At the r2SCAN level, NiPt2Cu4 (P1) shows a net magnetization of 0.09 μB per atom.